Computed values

baddeleyite-type hafnium oxide, complex of the O vacancy and a Ba atom occupying a Hf lattice site, on the O site with 3 Hf neighbours at a mean 2.08 Å, net spin 0 μB at charge -2 and 1 μB at charge -3
functional: HISS
remark: such values missed their lab check
energy released on relaxing charge state -2 from the equilibrium geometry of charge state -3 to its own: 0.89 eV
dimensionless Huang–Rhys coupling constant S for the defect relaxing in charge state -2 from its charge -3 geometry: 22
effective phonon energy at charge -2, -2/-3 configuration coordinate: 32 meV
energy released on relaxing charge state -3 from the equilibrium geometry of charge state -2 to its own: 0.80 eV
dimensionless Huang–Rhys coupling constant S for the defect relaxing in charge state -3 from its charge -2 geometry: 20
effective phonon energy at charge -3, -2/-3 configuration coordinate: 32 meV

amorphous SiO2 with 4.1 × 10¹⁴ F atoms/cm², etch step (*O)2SiF2 + CF4(g) → (*O)SiF3 + *OCF3 (CF4 breaking the Si-O back bond; once the site has reacted with 1 HF), at the Si that starts bonded to F at 1.56, F at 1.57, O at 1.60 and O at 1.60 Å, whose 1.60 Å bond breaks, 1.45 nm² cell
functional: r2SCAN+rVV10
remark: one patch of a glass that a learned potential made; one site of one small amorphous model; the surface is metastable, as it has a lower form
Si-F distance at the transition state (a bond that the reaction forms): 1.70 Å
O-C distance at the transition state (a bond that the reaction forms): 2.43 Å
scissile F–C bond length in the transition structure: 2.27 angstrom
scissile Si–O bond length in the transition structure: 1.72 angstrom

amorphous InGaZnO4 with 6.9 OH per nm², band of the bend of OH bonded to two Zn (the lower in wavenumber of 2 such; one mode per cell) at the reacting site after the step O-H* + HfCl4 → O-HfCl3* + HCl, 1.2 nm² cell
functional: r2SCAN+rVV10
remark: such values missed their lab check in r2SCAN+rVV10; one small patch, and a learned potential made the glass; the product may have lower forms
harmonic wavenumber: 575 cm⁻¹
harmonic vibrational frequency upon H-to-D isotopic substitution: 430 cm⁻¹

alpha-alumina in R-3c, rhombohedral, Os atom occupying an Al lattice site, charge 0, spin 1/2, about C3 symmetry, nucleus: Al with 6 O at 1.85 to 1.99 Å, 3.55 Å from the atom with the most spin, mean of 3 alike
functional: r2SCAN on HSE06 geometries
quadrupole coupling constant CQ(²⁷Al): -3.47 MHz
net unpaired spin inside the atomic Voronoi polyhedron: 0.002 electrons